With r2SCAN, we obtain for BaO5Zr2 (0 1 1) (space group Pnma) an E_surf of 0.91 J m⁻².

Calculations on Ag3Mg2O6Sb (11-20) (space group R-3c) with r2SCAN yield an E_surf of 1.06 J m⁻².